Zn replacing Si (site 4 of 4) in HfTiIr$_{2}$Si$_{4}$ (Pm) (with 6.25% zinc and +2% equibiaxial strain parallel to (001) in the ordered crystal's frame) was studied in DFT-PBEsol, where its density of states within about 0.4 eV of the Fermi level equals 0.521 states/eV per atom. Within optB88-vdW, Ba$_{2}$Sr$_{2}$HfNbTi$_{2}$O$_{12}$ (P$\bar{4}$m2) (remark: doubtful) is found to have a density of states within about 0.4 eV of the Fermi level of 0.170 states/eV per atom. Al replacing Si (site 3 of 3) in TaSiC$_{2}$ (P3m1) (substitution level 1/9) was studied in AM05, where its density of states within about 0.4 eV of the Fermi level equals 0.302 states/eV per atom. Within DFT (LDA), SnGeCSi$_{5}$ (Cm) is found to have a density of states within about 0.4 eV of the Fermi level of 0.157 states/eV per atom. Ti$_{6}$BGaSi (P$\bar{6}$) was studied in DFT (LDA) (remark: doubtful), where its density of states within about 0.4 eV of the Fermi level equals 0.910 states/eV per atom. spinel Co$_{3}$S$_{4}$ was studied in DFT-r2SCAN, where its density of states within about 0.4 eV of the Fermi level equals 0.646 states/eV per atom. Within LAK, O replacing N (next to 6 Zr) in Zr$_{4}$NbN$_{5}$ (C2/m) (doped with 20% oxygen) is found to have a density of states within about 0.4 eV of the Fermi level of 0.317 states/eV per atom. Within DFT-PBEsol, TiHfCN (R3m) is found to have a density of states within about 0.4 eV of the Fermi level of 0.289 states/eV per atom. Pt$_{2}$RuNiSi$_{4}$ (Pm) was studied in DFT-PBEsol, where its density of states within about 0.4 eV of the Fermi level equals 0.324 states/eV per atom. Ti$_{4}$Ge$_{2}$Ni$_{3}$Si$_{3}$ (C2) was studied in DFT-r2SCAN, where its density of states within about 0.4 eV of the Fermi level equals 0.716 states/eV per atom. A neutral C monovacancy in rock-salt VC (Fm$\bar{3}$m) (calculated in a cell of 32 atoms) was studied in RPBE+U, where its density of states within about 0.4 eV of the Fermi level equals 0.526 states/eV per atom. Within DFT-PBE, a neutral native Ga interstitial in lacunar spinel GaNb$_{4}$Se$_{8}$ (calculated in a cell of 26 atoms) is found to have a density of states within about 0.4 eV of the Fermi level of 0.394 states/eV per atom. Pt6STe5 (Cm) was studied in DFT-PBEsol, where its density of states within about 0.4 eV of the Fermi level equals 0.466 states/eV per atom. The (11$\bar{2}$0) surface plane of NiAs-type ZrTe (5.6 Å thick film) was studied in DFT-PBEsol, where its density of states within about 0.4 eV of the Fermi level equals 0.770 states/eV per atom. C substituting for N in V3GeN (Cmcm) (1 in 6) was studied in DFT (LDA), where its density of states within about 0.4 eV of the Fermi level equals 0.797 states/eV per atom. Within r²SCAN+SOC, Ti$_{2}$CTe$_{2}$ (I4/mmm) is found to have a density of states within about 0.4 eV of the Fermi level of 0.676 states/eV per atom. Within PBE+D3(BJ), vanadium replacing Ti in TiSnTe$_{4}$ (P3m1) (substitution level 1/4) is found to have a density of states within about 0.4 eV of the Fermi level of 0.627 states/eV per atom, a spin polarisation near the Fermi level of 18.34 %, a net spin moment of the cell of 1.979 μB and a largest spin moment on one atom of 1.716 μB. Within DFT-PBEsol, Mn replacing Mo in WC-type MoC (doped with 25% manganese) is found to have a density of states within about 0.4 eV of the Fermi level of 0.306 states/eV per atom. Within DFT-PBE, Au2SiP2 (Cmcm) is found to have a density of states within about 0.4 eV of the Fermi level of 0.320 states/eV per atom. Cd replacing Au (next to 4 Ag and 8 Cu) in Au$_{2}$Ag$_{3}$Cu$_{3}$ (P4mm) (substitution level 1/8) was studied in DFT-PBEsol, where its density of states within about 0.4 eV of the Fermi level equals 0.270 states/eV per atom. CoPt$_{3}$Cu$_{2}$ (P3m1) was studied in DFT (LDA), where its density of states within about 0.4 eV of the Fermi level equals 0.823 states/eV per atom, its spin polarisation near the Fermi level equals -33.55 % and its largest spin moment on one atom equals 1.779 μB. Sn$_{2}$SbGaTe$_{5}$ (P3m1) was studied in r²SCAN+rVV10, where its density of states within about 0.4 eV of the Fermi level equals 0.372 states/eV per atom. C replacing N in Cu$_{4}$SnN$_{4}$ (P$\bar{4}$3m) (doped with 25% carbon) was studied in WC, where its density of states within about 0.4 eV of the Fermi level equals 0.617 states/eV per atom. Within DFT-PBEsol, a neutral Si monovacancy (next to 2 Si, 3 Ti and 4 Zr) in ordered Zr$_{0.5}$Ti$_{0.5}$Si (P2$_{1}$/m) (calculated in a cell of 32 atoms) is found to have a density of states within about 0.4 eV of the Fermi level of 0.508 states/eV per atom. Within DFT-PBEsol, Cu replacing Ni (site 1 of 3) in Fe$_{3}$PdPt$_{3}$Ni$_{5}$ (Pmmm) (doped with 20% copper) is found to have a density of states within about 0.4 eV of the Fermi level of 0.948 states/eV per atom, a spin polarisation near the Fermi level of -51.43 %, a net spin moment of the cell of 13 μB and a largest spin moment on one atom of 3.063 μB. S substituting for Se in Se (Pm-3m) (1 in 64) was studied in SCAN, where its density of states within about 0.4 eV of the Fermi level equals 0.495 states/eV per atom. A neutral Ir monovacancy in SrCaIr$_{3}$O$_{8}$ (R3m) (calculated in a cell of 26 atoms) was studied in BLYP, where its density of states within about 0.4 eV of the Fermi level equals 0.602 states/eV per atom. Within optB88-vdW, NbW$_{3}$Te$_{8}$ (Pm) is found to have a density of states within about 0.4 eV of the Fermi level of 0.347 states/eV per atom. Ta3Nb2C5 (C2/m) was studied in DFT (LDA), where its density of states within about 0.4 eV of the Fermi level equals 0.329 states/eV per atom. Within WC, CaPt5 (P6/mmm) is found to have a density of states within about 0.4 eV of the Fermi level of 0.664 states/eV per atom. Al substituting for Sn (next to 4 Sn) in Sn3Si7 (I-4m2) (16.7% Al) was studied in SCAN, where its density of states within about 0.4 eV of the Fermi level equals 0.120 states/eV per atom. Within DFT-r2SCAN, Nb2CN (P4/mmm) (remark: doubtful) is found to have a density of states within about 0.4 eV of the Fermi level of 0.439 states/eV per atom.